compound	symmetry	system	theory	remark	result
1T-HfS2	P-3m1, #164	H interstitial defect (H(i)), using elemental reference phases for the atomic chemical potentials	rev-vdW-DF2 with HSE06 band edges	not checked against measurements	formation energy with Fermi level in mid gap 0.27 eV; most stable charge with Fermi level in mid gap 1 e
gaseous BH2I	-	name: iodoborane	PBE0-D3(BJ)//ωB97X-D3(BJ)	-	vertical ionization energy 9.82 eV; adiabatic ionization energy 9.77 eV
4H-CSi	-	substitutional Ca on the Si site (Ca(Si)), defects of charge -2 on quasi-cubic Si sites of the 4H lattice, mean over crystal directions, ignoring scattering by free carriers	HSE06 (partly with r2SCAN force constants) + T-matrix and Boltzmann transport	the same calculation in r2SCAN missed its lab check on dopants that give free carriers; the defect's scattering is probably a little low; from a small supercell, whose images affect the defect strongly	lattice thermal conductivity at 300 K (1e17 defects/cm³) 468 W/(m K); lattice thermal conductivity at 300 K (1e18 defects/cm³) 442 W/(m K); lattice thermal conductivity at 300 K (1e19 defects/cm³) 348 W/(m K); lattice thermal conductivity at 300 K (1e20 defects/cm³) 192 W/(m K)
the gas-phase dissociative electron attachment e⁻ + tBuCl → CH3CCl(CH2)CH3⁻ (as loosely held pieces) + H	-	parent molecule: tert-butyl chloride	B2GP-PLYP-D3(BJ)//ωB97X-D3(BJ)	not checked against measurements	thermochemical threshold energy at 0 K 1.17 eV
H2O2-mediated oxidation of the SiGe model compound GeH(SiH3)(OH)–H at the Ge–H bond in water	-	microsolvated by 3 additional waters, 1 mol/L etchant, concerted oxidation	ωB97M-V/C-PCM//B3LYP-D4	this method missed its lab check; probably too high, as this functional overestimates saddles with a long O-O bond	Gibbs energy of the transition state relative to the separated reactants (Ge-O forms, H-O forms, Ge-H breaks, O-O breaks and 4 H transfers, 25 °C) 162.4 kJ/mol
cubic Rh	Fm-3m, #225	freestanding NW (wire axis ∥ [100], D = 0.43 nm), 4-atom repeat unit	PBEsol on rescaled r2SCAN geometries	not checked against measurements	excess energy over the bulk crystal (0 K) 2.538 eV/atom; excess energy per nominal surface area (0 K) 3.21 J/m²
the reaction NH3* → NH2* + H* on Ru(0001) precovered with 1.3 (Cp) per nm²	-	1.59 nm² cell	rev-vdW-DF2	-	N-H distance in the transition state (breaking bond) 1.55 Å; magnitude of the transition state's imaginary frequency (rigid slab) 1152 cm-1; net Bader charge on the adsorbate in the transition state -0.28 e; zero-point correction to the forward barrier -0.25 eV
bare W(110)	-	pentakis(dimethylamido)tantalum adsorbed on a full inhibitor layer of acetylacetone (enol) (bound by Hacac → C5H7O2* + ½ H2; 2.7 per nm²), 1.48 nm² cell, gas at 10 Pa	transition-state theory on r2SCAN+rVV10	not checked against measurements; with estimated vibrations	log10 of the equilibrium fractional coverage by the intact molecule, ignoring reactions (250 °C) -8.6
HfO2 on (001) Si with a nitrided SiO2 IL	-	Si atom (bonded to 3 N at 1.70 to 1.74 Å and 1 O at 1.72 Å; 0.3 Å into the amorphous HfO2 from the SiO2/HfO2 interface nearest the channel's lower face) in a stack	PBEsol ΔSCF on HSE06 geometries	atoms' shifts narrowly missed their lab check; one small model of the interface; a final state kept from drawing electrons into an empty level; the frozen core made Si's shifts 12% too large in test molecules; includes this model's interface dipole	core-level Si 2p binding-energy shift (relative to the mean line inside the Si) 1.81 eV; initial-state part of the Si 2p shift (relative to the mean line inside the Si) 0.33 eV; final-state (screening) part of the Si 2p shift (relative to the mean line inside the Si) 1.48 eV
2×1-reconstructed (100) face of silicon with one hydrogen atom chemisorbed on every dimer atom	-	band of the symmetric Si-Cl stretch of Cl bonded to Si (mixed with the motion of the slab's own bonds; Si-Si stretch of Si bonded to three Cl and Si; one mode per cell) at the reacting site after the step Si-H* + SiCl4 → Si-SiCl3* + HCl, 1.2 nm² surface cell	GGA-PBEsol	the product may have lower forms	mean length of the stretching bonds 2.055 Å
wurtzite CdS	P63mc	La on Cd's site	DD-RSH-CAM	this method missed its lab check	highest stable charge 1 e; lowest stable charge 0.00 e
surface dissociation step CH2NH2* + * → CHNH2* + H* on Al/Ir-terminated IrAl(110)	-	-	rev-vdW-DF2	not checked against measurements	reaction energy (each species adsorbed separately) -0.29 eV
amorphous InGaZnO4 (cooled at 3 K/ps)	-	O atom (bonded to 2 In and 1 Zn; to 2 In, 1 Ga and 1 Zn without the defect; 1.60 Å from the defect) at an O vacancy holding two H (charge +2; as one H on metal and a hydroxyl; the missing O was bonded to 1 In, 1 Ga and 2 Zn; nearest metals Ga at 1.9 Å, Zn at 2.1 Å, Zn at 2.5 Å, In at 2.6 Å and Ga at 3.5 Å)	LAK on r2SCAN geometries	such values missed their lab check; a learned potential made the glass; includes a lasting rearrangement of the glass	quadrupole coupling C_Q of ¹⁷O 4.13 MHz
dissociation of adsorbed CH3C(CH2)N into adsorbed CH3C(CH)N and H on Mo(110)	-	-	rev-vdW-DF2	this method missed its lab check	activation barrier from the adsorbed reactant 0.45 eV
freestanding HfO2 membrane with (-111) faces and 5 cation layers, derived from the monoclinic P21/c polymorph	-	double-sided H2O adsorption, 3 per side per 44 Å² cell	r2SCAN+rVV10	not checked against measurements	energy relative to the bulk monoclinic (P21/c) phase and free H2O at 0 K -18.8 meV per cation
Mn at the Σ5 (210)[001] symmetric tilt grain boundary of Ir (fcc)	-	substitutional at Ir site, 6.05 solute atoms/nm²	PBEsol + Landauer transport	the same calculation in r2SCAN missed its lab check on pure metals' clean boundaries; what a magnetic solute adds depends strongly on the functional; may not be converged	specific resistance of one spin channel alone (spin up) 1.36 fΩ m²; specific resistance of one spin channel alone (spin down) 1.58 fΩ m²
AlN(10-10), outermost Al atoms each bonded to one NH2, outermost N atoms each bonded to one H	-	reaction N-H* + ZrCp(NMe2)3 → N-Zr(C5H5)(NMe2)2* + HNMe2 (first ligand exchange), 0.93 nm² supercell	RPBE//r2SCAN+rVV10	r2SCAN+rVV10 missed its lab check on barriers	activation barrier (from the adsorbed state) 2.03 eV; transition-state energy (relative to the separated reactants) 2.59 eV; reverse barrier (from the adsorbed products) 0.20 eV
alpha-Hf	-	relaxed using the r2SCAN functional	LAK + Boltzmann transport with a constant mean free path	the same calculation in r2SCAN missed its lab check	apparent carrier density from the size of the mean Hall coefficient at 295 K 3.74 ×10²² cm⁻³; Hall mobility at 295 K per nm of mean free path 1.16 cm²/(V s)
polar orthorhombic Hf0.5Zr0.5O2(001) thin film (space group Pca2_1) with silicon-terminated WSi2(001) top and bottom electrodes shorted together	-	8 cation planes thick, ordered alloy, tetragonal WSi2 strained to fit the film, abrupt single-domain model, polarization counted from cubic fluorite, polarized from bottom to top, with one O moved from the film's outermost layer into the electrode at the bottom interface, one per 53 Å², neutral cell, planes counted from the interface that the polarization points away from	r2SCAN+rVV10	not checked against measurements	density of states at the Fermi level in cation plane 7 0.0067 per eV per cation; density of states at the Fermi level in cation plane 8 0.080 per eV per cation
AlN, layered hexagonal, buckling suppressed by constraint, Gd dopant on 16.7% of cation sites	-	zero pressure, one Al40Gd8N48 SQS	r2SCAN+rVV10	-	mean Bader charge of Al 2.50 e; mean Bader charge of Gd 1.87 e; mean Bader charge of N -2.40 e
ZnO (wurtzite), Mg content 25% of all cation sites, adjacent basal planes filled in turn by Mg	-	stress: 0, cell: Zn36Mg12O48, polarization reversal path: lowest found without constraints, formula units switched: 48	HSE06 on r2SCAN+rVV10 geometries	-	computed band gap (at the transition state) 2.98 eV
self-supporting (100)-cut sheet of tetragonal anatase (I41/amd) TiO2 made up of 8 layers of cations	-	cell: 2×1, cell area: 72 Å², HF uptake: 4 per face per cell	r2SCAN+rVV10	the same calculation in HSE06 missed its lab check; sensitive to the arrangement of H; the k-mesh can miss a band edge	ionisation energy (from the bulk band edge, mean of both faces) 8.03 eV
the aqueous reaction H2O2 + Sn(OH)2(CH3)(OSn(OH)2(CH3)) → Sn(OH)3(CH3) + Sn(OH)2(CH3)(OOH)	-	undissociated molecules at 1 mol/L in pure water, no explicit solvent	PBE0-D3(BJ)/SMD//B3LYP-D4	checked against only a few measurements	Gibbs energy of reaction at 25 °C 0.1 kJ/mol
P42/nmc tetragonal ZrO2, Ga on 6.25% of cation sites, compensating O vacancies on 1.56% of O sites	-	epitaxial constraint: polar phase (111), biaxial strain 0%, orientation of lowest energy for this phase, 1 SQS, Zr30Ga2O63	r2SCAN+rVV10	not checked against measurements	computed band gap (counting any defect levels) 4.39 eV
Σ75 (3 -4 0)/(2 -11 10) asymmetric GB (52.2°) of CsCl-type NiAl with Ni occupying Al sites	-	most stable configuration found, antisite areal density 3.25 nm⁻²	RPBE	not checked against measurements; may depend on the cell's size	segregation energy from a substitutional site in bulk NiAl (negative if bound) (mean per antisite atom) -0.61 eV
the gas-phase dissociation GaCl2Br⁺ → GaCl2⁺ + Br	-	-	ωB97M-V//ωB97X-D3(BJ)	not checked against measurements	dissociation energy at 0 K 0.78 eV
MoOBr2 adsorbed on Mo/Si-terminated tetragonal MoSi2(110)	-	-	RPBE//rev-vdW-DF2	the same calculation in rev-vdW-DF2 missed its lab check on binding energies	harmonic free energy of adsorption at 10 Pa (200 °C) -1.40 eV; harmonic free energy of adsorption at 10 Pa (300 °C) -1.08 eV; harmonic free energy of adsorption at 10 Pa (400 °C) -0.77 eV
gaseous Rh(SiH3)2Cl(PF3)2	-	-	ωB97X-D3(BJ)	-	dipole moment 2.75 D
gas-phase reaction CH3C(O)OH + cyclo[OSiH2OSiH2OSiH2] → CH3C(O)OSiH2OSiH2OSiH2OH	-	second reactant: a molecular model of a siloxane ring of three Si; surface modeled: silica	ωB97X-D3(BJ)	-	activation entropy at 298 K and 1 bar (from separated reactants, singlet path) -175.5 J/(mol K); zero-point contribution to the activation enthalpy (from separated reactants, singlet path) 1.6 kJ/mol
amorphous InZnO_x (In/Zn = 1/3)	-	Zn atom (bonded to 5 O; 3.79 Å from the defect) at an O vacancy (charge 0; the missing O was bonded to 1 In and 3 Zn; nearest metals Zn at 1.7 Å, In at 1.9 Å, Zn at 1.9 Å, Zn at 2.2 Å and Zn at 3.0 Å)	HSE06 on r2SCAN geometries	such values missed their lab check; a learned potential made the glass; it may ionize in a larger cell	quadrupole coupling C_Q of ⁶⁷Zn 15.4 MHz
anatase-type TiO2 containing 2 interstitial H and 2 Ti-site Al for every 8 formula units	-	stress-free, lowest-energy arrangement identified	DFT-LDA	the same calculation in r2SCAN+rVV10 missed its lab check; these methods wrongly put other TiO2 phases below rutile	energy relative to the rutile phase 11.2 meV per formula unit
cubic CaIn	Pm-3m, #221	-	RPBE + Boltzmann transport with electron-phonon scattering	the same calculation in r2SCAN missed its lab check; the lattice has imaginary phonons at 295 K in one or more functionals	phonon-limited resistivity at 295 K 15.9 μΩ cm; electron mean free path at 295 K, as ρλ over the phonon-limited resistivity 7.85 nm